a-SiO2 with an OH site density of 4.1 sites/nm², reaction O-H* + HfCp2Me2 → O-Hf(C5H5)2Me* + CH4 (HfCp2Me2 = bis(cyclopentadienyl)dimethylhafnium) at a full inhibitor layer of acetic acid (bound by AcOH + OH* → C2H3O2* + H2O; 3.4 per nm²), 1.45 nm² periodic slab model
functional: HSE06-D3(BJ)//r²SCAN+rVV10
remark: not checked against measurements; a spectator ligand has slipped on or left its metal; one patch of a glass that a learned potential made; the slab has a lower form
ΔEr for forming the adsorbed products from the non-interacting reactants: -0.63 eV
E(separated products) − E(separated reactants): -0.47 eV

CdAuCa (Pnma), structure optimized with r2SCAN, axes chosen so that c > a > b
functional: r²SCAN + Boltzmann transport with a constant relaxation time
remark: this method missed its lab check on Hall coefficients for a constant mean free path; a component's sign depends on the scattering that is assumed
ordinary Hall coefficient for B ∥ a and ωcτ ≪ 1 at 295 K (RH < 0 for electrons): 3.89 ×10⁻¹⁰ m³/C
low-field Hall coefficient R0 for H ∥ b at T = 295 K: -2.39 ×10⁻¹⁰ m³/C
normal Hall coefficient at 295 K in a weak magnetic field parallel to c (negative for n-type conduction): -0.171 ×10⁻¹⁰ m³/C
directional mean of the ordinary Hall coefficient for ωcτ ≪ 1 at 295 K (RH < 0 for electrons): 0.443 ×10⁻¹⁰ m³/C

4H-carborundum, beryllium replacing carbon, Wyckoff 2a site, 4-fold coordinated by Si, mean neighbour distance 1.89 Å
functional: HSE06 hybrid DFT
minimum Be–Si interatomic distance in charge state 0: 1.98 angstrom
off-center displacement of Be (charge state 0): 0.08 angstrom
minimum Be–Si interatomic distance in charge state -1: 1.97 angstrom
off-center displacement of Be (charge state -1): 0.07 angstrom

zinc-blende boron monophosphide, silicon replacing phosphorus, q = -1, n_def = 1 × 10²⁰ cm⁻³, no scattering by free carriers
functional: r²SCAN + T-matrix and Boltzmann transport
remark: this method missed its lab check on dopants that give free carriers; the change in the bonds probably reaches beyond the atoms calculated
average inverse relaxation time for phonon-defect scattering at 1.5 THz (force-constant change ΔK only): 0.0013 ns⁻¹
average inverse relaxation time for phonon-defect scattering at 2 THz (force-constant change ΔK only): 0.0040 ns⁻¹
average inverse relaxation time for phonon-defect scattering at 3 THz (force-constant change ΔK only): 0.021 ns⁻¹
average inverse relaxation time for phonon-defect scattering at 4 THz (force-constant change ΔK only): 0.076 ns⁻¹
average inverse relaxation time for phonon-defect scattering at 6 THz (force-constant change ΔK only): 0.93 ns⁻¹
average inverse relaxation time for phonon-defect scattering at 8 THz (force-constant change ΔK only): 8.2 ns⁻¹

non-crystalline In-Zn oxide of metal composition In:Zn = 2:1, metal with a share of the trapped electrons at interstitial H (charge -1; with two electrons trapped on metals)
functional: r²SCAN ΔSCF
remark: not checked against measurements; a learned potential made the glass; most sites may ionize in a larger cell; some sites aren't minima in HSE06; most sites include a lasting rearrangement of the glass; most sites are probably less stable than at charge +1
dispersion (1 s.d.) of indium 3d core-level shifts among the 13 such sites occupied by indium: 0.21 eV

gas-phase reaction Zr(NMe2)2(OiPr)2 → Zr(NMe2)(OiPr)2 + NMe2
functional: a collision-limit estimate on ωB97M-V//PBE0-D3(BJ)
remark: not checked against measurements
upper-bound log10 k(p→∞) at 200 °C, with k in s⁻¹: -19.7
upper-bound log10 k(p→∞) at 300 °C, with k in s⁻¹: -12.8
upper-bound log10 k(p→∞) at 400 °C, with k in s⁻¹: -7.9

splitting of a free SF5Br molecule into neutral SF5 and Br fragments
functional: B2GP-PLYP-D3(BJ)//ωB97X-D3(BJ)
remark: not checked against measurements
bond strength (BDE, 0 K): 1.77 eV

reaction H2* + Cl* → HCl* + H* on Ir(111) precovered with 5.8 I per nm², periodic surface cell of 1.03 square nanometres
functional: RPBE//rev-vdW-DF2
remark: it binds differently on the clean surface; the clean surface's value is doubtful
change in transition-state energy from the clean surface, with both energies relative to the gas: 0.64 eV

antipolar o-Hf0.5Zr0.5O2 (Pbca) with 3.12% of cation sites occupied by In and 3.12% by Ta, stress-free, Hf15Zr15InTaO64 SQS supercell, one configuration
functional: r2SCAN meta-GGA
remark: not checked against measurements
shortest cell edge in the pseudocubic setting: 5.023 angstrom
middle pseudocubic lattice parameter: 5.080 angstrom
longest pseudocubic lattice constant: 5.246 angstrom

clean C54-TiSi2(001) surface, HfCl4 adsorbed on a full inhibitor layer of acetic acid (bound by AcOH → C2H3O2* + H*; 3.2 per nm²), less one molecule per cell,, 1.57 nm² periodic slab model
functional: r²SCAN+rVV10
remark: not checked against measurements; the slab has a lower form
molecular ΔE_ads (negative for binding): -2.48 eV

peroxide defect (q = +2) formed by hole self-trapping in amorphous Ga-Zn oxide with Ga:Zn = 2:1, on atoms within a few Å of an O site at the VBM, initial O–Zn bond lengths 1.81, 1.84 and 1.91 Å, EF at the CBM, relative to the pristine film
functional: HISS
remark: a learned potential made the glass; not checked against measurements, and a related check on crystals missed; one site in one model
formation energy in charge state +2: 5.33 eV

diamond (carbon), carbon self-interstitial, charge -1, spin 1/2, about C2v symmetry, nucleus: C with 4 C at 1.41 to 1.58 Å, 1.41 Å from the atom with the most spin, mean of 2 alike
functional: DD-PBE0 on HSE06 geometries
isotropic HFCC for ¹³C: -22.9 MHz
anisotropic ¹³C HFC A_aniso (A∥ = A_iso + 2A_aniso): -1.28 MHz
net spin within the atom's Voronoi cell: 0.000 electrons

β-trisilicon tetranitride, carbon at an interstitial site, charge +4, Cs symmetry, atom: the defect's C, with 3 N and 2 Si as neighbours
functional: r2SCAN meta-GGA
largest principal self-force constant with all other atoms frozen: 64.8 eV/Å²
on-site force constant along the intermediate principal axis (all other atoms fixed): 63.2 eV/Å²
lowest eigenvalue of the single-atom Hessian (all other atoms frozen): 23.4 eV/Å²

ion-pair dissociation channel e⁻ + InOF → InO⁺ + F⁻ + e⁻ (gas phase, cation as loosely bound fragments)
functional: CCSD(T)//ωB97X-D3(BJ)
remark: not checked against measurements
thermodynamic threshold (T = 0 K): 9.62 eV

the gas-phase dissociation Si(allyl)F3⁻ → Si(allyl)F2⁻ (rearranged) + F
functional: ωB97M-V//ωB97X-D3(BJ)
remark: not checked against measurements; the ion is at best metastable
dissociation energy D_0: 4.35 eV

aqueous equilibrium [Bi(C3H4N2)(H2O)7]³⁺ ⇌ [Bi(C3H4N2)(OH)(H2O)4]²⁺ + 2 H2O + H⁺, ligand, in any protonation state: pyrazole
functional: PBE0-D3(BJ)/SMD//B3LYP-D4 with 12 explicit outer waters
remark: the same calculation in ωB97M-V/SMD missed its lab check; the method's mean absolute error on like measurements is 2.2 log units
pK_a at 25 °C: 1.6

gas-phase dissociative ionization e⁻ + (CH2SiH2)3 → C3H11Si3 (SMILES [CH]1[SiH2]C[SiH2]C[SiH2]1) + H⁺ + 2 e⁻, parent molecule: 1,3,5-trisilacyclohexane
functional: CCSD(T)//ωB97X-D3(BJ)
remark: not checked against measurements
thermodynamic threshold (T = 0 K): 17.80 eV

tantalum heminitride (Ta2N) (P-3m1), random distribution of W on the Ta sublattice, 3.0 defects per 100 lattice sites, i.e. 5% of the Ta sublattice, static lattice, directionally averaged
functional: r²SCAN + Kubo-Greenwood on PBEsol geometries
remark: not checked against measurements; the extrapolation to zero broadening is over 20% unsure
electrical resistivity in the T → 0 limit: 8.8 μΩ-cm
residual electrical resistivity normalized by defect concentration: 2.9 μΩ cm per % of sites

reaction Mo(N(CH3)2)3* → Mo(N(CH3)2)2* + N(CH3)2* on Mo/N-terminated β-Mo2N(001)
functional: harmonic transition-state theory on optB88-vdW//rev-vdW-DF2
remark: the same calculation in rev-vdW-DF2 missed its lab check on barriers; the program warned about an electronic state
log₁₀ of the forward rate constant kf (s⁻¹) at 200 °C: 4.4
log₁₀ of the forward rate constant kf (s⁻¹) at 300 °C: 6.0
log₁₀ of the forward rate constant kf (s⁻¹) at 400 °C: 7.1
base-10 logarithm of the per-site reverse rate constant in s⁻¹ at 300 °C and unit coverages: 6.9

gas-phase reaction NiCp(NO) → NiCp + NO
functional: ωB97M(2)//PBE0-D3(BJ)
remark: not checked against measurements
reaction enthalpy at 298 K: 341.9 kJ mol⁻¹

the third transition state in the aqueous cleavage of the Si-O bond of Si(OSiH3)F2-OSiH3 (a cluster model of SiO2) by acid hydrolysis with H3O⁺, 3 further explicit waters, etchant at 1 mol/L, associative path; at this point: H transfer
functional: ωB97M-V/SMD//B3LYP-D4
Wiberg index of the scissile Si–O bond to the leaving group: 0.70
partial charge on the central Si from IAO population analysis: 2.00 e
intrinsic atomic orbital (IAO) charge of the departing oxygen: -1.01 e

titanium monoaluminide (TiAl) (P4/mmm), slip by 1/2[1-10] on the (111) plane, ε∥ = +2% (biaxial, in-plane, tension positive)
functional: r2SCAN meta-GGA
remark: not checked against measurements; a lower, probably false magnetic state was set aside
γ_usf with in-plane atomic positions held fixed and relaxation along the plane normal: 1007 mJ/m²
u_max/u_slip on the γ-line, with relaxation only perpendicular to the slip plane: 0.5

aqueous cleavage of the Ge-F bond of Ge(OH)3-F by H2O2 (keeping its O-O bond), with 3 extra explicit water molecules and 1 M etchant, via an associative route
functional: LC-ωPBE-D3(BJ)/SMD//B3LYP-D4
remark: this method missed its lab check; in ωB97M-V/SMD it lies below a neighboring minimum, so is no barrier from that side
Gibbs free energy of the second transition state (H transfer) relative to the separated reactants at 25 °C: 29.7 kJ mol⁻¹

neutral Li atom interacting with a neutral Ga atom in vacuum, lowest-energy state found, with respect to the isolated atoms
functional: scalar-relativistic MP2
remark: not checked against measurements
pair potential V(r) at r = 0.7 Å: 75.87 eV
pair potential V(r) at r = 0.8 Å: 46.75 eV
pair potential V(r) at r = 0.9 Å: 30.01 eV
pair potential V(r) at r = 1 Å: 20.06 eV
pair potential V(r) at r = 1.1 Å: 13.84 eV
pair potential V(r) at r = 1.2 Å: 9.733 eV

slab model of the monoclinic HfO2 (-111) surface (P21/c, free-standing, 5 cation layers), 4 substitutional (NH)_O per 44 Å² of each surface
functional: one-shot HSE06 on r²SCAN+rVV10 orbitals and geometries
remark: not checked against measurements; sensitive to the arrangement of H; the k-mesh can miss a band edge
χ (bulk CBM, two-surface average): 0.35 eV

O vacancy in an Mo(110)/monoclinic HfO2(010)/Mo(110) stack, interface 2, m-HfO2 side, 4.5 Å from the electrode's surface plane, site bonded to 3 Hf, 9.4×10¹³ /cm²
functional: HSE06 hybrid DFT
remark: one site in one model; not checked against measurements
E_f(EF,electrode) relative to molecular O2: 5.96 eV
energy change on transferring O from this site to an interstitial site within the gate metal (negative if favorable): 5.48 eV
ΔE(O: this site → nearer interface), negative if favorable: 1.24 eV

LaSi2 (I41/amd), stoichiometric crystal
functional: r²SCAN + transition-state theory with r²SCAN vibrations
remark: this method missed its lab check on diffusion in compounds; leaves out a mechanism that could be faster; a lower path may exist
Arrhenius activation energy of the c-axis mass-transport diffusion coefficient of Si (not the tracer coefficient) at 300 °C: 1.40 eV
log10 D_Si (cm²/s) at 100 °C, ∥ c, net transport, not tracer: -20.8
log10 D_Si (cm²/s) at 300 °C, ∥ c, net transport, not tracer: -14.1
log10 D_Si (cm²/s) at 400 °C, ∥ c, net transport, not tracer: -12.3
c-axis diffusion prefactor D0 for net mass transport of Si (non-tracer): 0.02 cm²/s
ΔV* for Si diffusion ∥ c (net transport, not tracer): 0.57 atomic volumes

a-Al2O3 with an OH site density of 7.2 sites/nm², reaction [C4H9O3P]H* + MoO2Cl2 → [C4H9O3P]MoOCl2(OH)* at a full inhibitor layer of butylphosphonic acid (bound by BuPO3H2 + OH* → PC4H10O3* + H2O; 5.4 per nm²), A = 1.11 nm², P = 10 Pa
functional: transition-state theory on HSE06-D3(BJ)//r²SCAN+rVV10
remark: not checked against measurements; an unconfirmed saddle; one patch of a glass that a learned potential made; the product can fall back, so it assumes a further step that takes 1 s; the reference layer relaxed to a lower form; the slab has a lower form; with estimated vibrations
log10 of the site-normalised net rate (s⁻¹) at 250 °C, parallel reactions not considered: -14.0
log10 of the site-normalised net rate (s⁻¹) at 400 °C, parallel reactions not considered: -13.9
log10 of the site-normalised net rate (s⁻¹) at 550 °C, parallel reactions not considered: -13.8

amorphous-phase InGaZnO4, In atom (bonded to 6 O; 3.96 Å from the defect) at an O vacancy holding one H (charge -1; as H on metal; the missing O was bonded to 1 In and 3 Ga; nearest metals Ga at 2.0 Å, Ga at 2.2 Å, Ga at 2.5 Å, In at 2.5 Å and In at 2.9 Å)
functional: LAK on r²SCAN geometries
remark: such values missed their lab check, which had only other elements; a learned potential made the glass; metals trap two of the electrons, and in HSE06 such forms are almost never as stable as charge +1
¹¹⁵In quadrupolar coupling constant C_Q: 179 MHz

Y-doped wurtzite GaN with Y on 50% of cation sites, stress-free, Ga24Y24N48 SQS supercell, one configuration
functional: DFT-LDA
remark: not checked against measurements
cell length a: 3.535 angstrom
lattice parameter c: 5.132 angstrom

transition state of the gas-phase ligand exchange Ni(CH2CHCH2)Cp + SiH2Cl2 → NiCpCl + SiH2ClCH2CHCH2, singlet pathway
functional: ωB97X-D3(BJ)
remark: spin-contaminated
unsigned imaginary frequency νi: 123 cm-1
length of the additional Ni-Si bond between the two reactants: 2.33 angstrom
Mayer bond order of the extra nickel–silicon bond connecting the two reactant fragments: 0.42
q_Hirshfeld (first reactant fragment): 0.26 e
magnitude of the net spin population on the first reactant's atoms: 0.03

gaseous AlCl3(thf), name: trichloro(tetrahydrofuran)aluminium
functional: PBE0-D3(BJ)//ωB97X-D3(BJ)
remark: not checked against measurements; the ion is at best metastable
anion vertical detachment energy (anion consists of loosely bound fragments): 2.92 eV